DFT results

At the LDA level, O_i× in MnS [I-4m2, No. 119] (32-atom cell) shows a net spin magnetization integrated over the cell of 0.000 μ_B and a highest spin magnetic moment among all atomic sites of 4.376 μ_B. According to PBE, V_Zn× in Mg2HgZnO4 [Amm2, No. 38] (32-atom cell) has a net spin magnetization integrated over the cell of 2 μ_B and a highest spin magnetic moment among all atomic sites of 0.294 μ_B. According to PBEsol, V_H× in Cu4NH [P-42m, No. 111] (under +1.2% of biaxial strain in the (001) plane, 24-atom cell) (remark: doubtful) has a net spin magnetization integrated over the cell of 0.137 μ_B and a highest spin magnetic moment among all atomic sites of 0.010 μ_B. According to PBE, C substituting for N in wurtzite InN [P63mc] (1 in 18) (remark: doubtful) has a net spin magnetization integrated over the cell of 0.344 μ_B and a highest spin magnetic moment among all atomic sites of 0.060 μ_B. According to r²SCAN, V_Si× in HfSiC2 [R3m, No. 160] (28-atom cell) has a net spin magnetization integrated over the cell of 2 μ_B and a highest spin magnetic moment among all atomic sites of 0.309 μ_B. At the r²SCAN level, Ag_Si (6-fold site) in SnSi3O8 [Immm, No. 71] (1 in 12) shows a net spin magnetization integrated over the cell of 1 μ_B and a highest spin magnetic moment among all atomic sites of 0.421 μ_B. At the PBE level, Zr substituting for Nb in ScNbO4 [Pmc21] (1 in 4) shows a net spin magnetization integrated over the cell of 0.999 μ_B and a highest spin magnetic moment among all atomic sites of 0.149 μ_B. According to PBE, Sn_Nb in Li2BiNbO6 [R-3, No. 148] (1 in 4) has a net spin magnetization integrated over the cell of 1 μ_B and a highest spin magnetic moment among all atomic sites of 0.087 μ_B. At the vdW-DF-cx level, P substituting for O (site 1 of 2) in MnCr2O4 [I41md] (1 in 16) shows a net spin magnetization integrated over the cell of 1 μ_B and a highest spin magnetic moment among all atomic sites of 4.266 μ_B. According to r²SCAN, Sb_Zn (site 2 of 2) in CdZnTe2 [P1, No. 1] (1 in 8) has a net spin magnetization integrated over the cell of 1 μ_B and a highest spin magnetic moment among all atomic sites of 0.326 μ_B. At the PBEsol level, Cl_Se (site 3 of 4) in AlGaP2Se8 [C2, No. 5] (6.25% Cl) shows a net spin magnetization integrated over the cell of 1 μ_B and a highest spin magnetic moment among all atomic sites of 0.156 μ_B. At the PBEsol level, a neutral Si vacancy (site 2 of 2) in HfZrSi2O8 [I-4m2] (36-atom cell) shows a net spin magnetization integrated over the cell of 4 μ_B and a highest spin magnetic moment among all atomic sites of 0.697 μ_B. According to PBE, C_N (site 1 of 6) in GaAl5N6 [Cm, No. 8] (8.33% C) has a net spin magnetization integrated over the cell of 1 μ_B and a highest spin magnetic moment among all atomic sites of 0.283 μ_B. According to PBE, a substitutional vanadium impurity at the Ge site (next to 2 S and 2 Se) in Ge2SSe3 [C2, No. 5] (1 in 12) has a net spin magnetization integrated over the cell of 1 μ_B and a highest spin magnetic moment among all atomic sites of 1.100 μ_B. At the PBE level, V_N× (site 2 of 2) in β-Ge3N4 (28-atom cell) (remark: doubtful) shows a net spin magnetization integrated over the cell of 0.481 μ_B and a highest spin magnetic moment among all atomic sites of 0.031 μ_B. At the r²SCAN level, N_O (site 2 of 2) in ScAl3O6 [R3, No. 146] (16.7% N) shows a net spin magnetization integrated over the cell of 1 μ_B. At the PBE level, Ag_Si in rutile-type SiO2 (1 in 8) (remark: doubtful) shows a net spin magnetization integrated over the cell of 0.500 μ_B and a highest spin magnetic moment among all atomic sites of 0.192 μ_B. According to optB88-vdW, a substitutional vanadium impurity at the W site in WMoO6 [Pm, No. 6] (1 in 4) (remark: doubtful) has a net spin magnetization integrated over the cell of 0.333 μ_B and a highest spin magnetic moment among all atomic sites of 0.034 μ_B. According to PBEsol, a neutral Sc vacancy (site 1 of 2) in Sc4In3N7 [C2/m] (42-atom cell) (remark: doubtful) has a net spin magnetization integrated over the cell of 1.001 μ_B. At the vdW-DF2 level, Fe substituting for Ga (site 6 of 8) in Ga4Se3S [P3m1] (1 in 24) shows a net spin magnetization integrated over the cell of 3.002 μ_B and a highest spin magnetic moment among all atomic sites of 2.790 μ_B. According to PBEsol, Sn_Mo (site 1 of 2) in WMo3Se8 [P-6m2, No. 187] (1 in 9) (remark: doubtful) has a net spin magnetization integrated over the cell of 0.000 μ_B. According to vdW-DF-C09, Nb substituting for Ti (site 2 of 2) in HfTi3O8 [P-4m2] (8.33% Nb) (remark: doubtful) has a net spin magnetization integrated over the cell of 0.316 μ_B and a highest spin magnetic moment among all atomic sites of 0.061 μ_B. At the PBE level, a neutral Nb-on-Ge antisite (site 2 of 2) in ScGe2NbO8 [I-4] (24-atom cell) shows a net spin magnetization integrated over the cell of 1 μ_B and a highest spin magnetic moment among all atomic sites of 0.371 μ_B. At the r²SCAN level, Ru substituting for Rh in MgRh2O4 [I41/amd] (1 in 8) shows a net spin magnetization integrated over the cell of 0.999 μ_B and a highest spin magnetic moment among all atomic sites of 0.832 μ_B. According to PW91, P_Si (site 1 of 3) in moissanite-6H (SiC) (1 in 24) (remark: doubtful) has a net spin magnetization integrated over the cell of 0.250 μ_B and a highest spin magnetic moment among all atomic sites of 0.013 μ_B. According to LAK, a neutral Ba vacancy in Ba2ZrTiO6 [Fm-3m] (40-atom cell) (remark: doubtful: the moment doesn't fit the electron count, so bands are partly filled on this k-mesh) has a net spin magnetization integrated over the cell of 0.676 μ_B and a highest spin magnetic moment among all atomic sites of 0.033 μ_B. According to PBEsol, a neutral Sc vacancy in FeScO3 [R32] (40-atom cell) has a net spin magnetization integrated over the cell of 3 μ_B and a highest spin magnetic moment among all atomic sites of 3.477 μ_B. At the PBE level, V_N× (next to 1 Al and 5 Sc) in Sc3AlN4 [I4/mmm, No. 139] (32-atom cell) (remark: doubtful) shows a net spin magnetization integrated over the cell of 0.122 μ_B and a highest spin magnetic moment among all atomic sites of 0.009 μ_B. According to PBEsol, Sb_Mg in SrMg2As2 [P-3m1, No. 164] (under -3% of biaxial strain in the (0001) plane (on the ordered crystal's own axes), 1 in 12) (remark: doubtful: the moment doesn't fit the electron count, so bands are partly filled on this k-mesh) has a net spin magnetization integrated over the cell of 0.556 μ_B and a highest spin magnetic moment among all atomic sites of 0.118 μ_B. According to PBE+D3, a neutral N vacancy (next to 1 Ge, 1 Si and 2 Sn) in Sn3GeSi2N8 [Imm2] (28-atom cell) (remark: doubtful) has a net spin magnetization integrated over the cell of 0.321 μ_B and a highest spin magnetic moment among all atomic sites of 0.056 μ_B. According to PBE, N_O (3-fold site) in HfO2 [Pca21, No. 29] (1 in 16) has a net spin magnetization integrated over the cell of 1 μ_B and a highest spin magnetic moment among all atomic sites of 0.591 μ_B. According to r²SCAN, Pb_Te× in Pb5Se3Te2 [C2/m, No. 12] (30-atom cell) (remark: doubtful: the moment doesn't fit the electron count, so bands are partly filled on this k-mesh) has a net spin magnetization integrated over the cell of 1.583 μ_B and a highest spin magnetic moment among all atomic sites of 0.190 μ_B.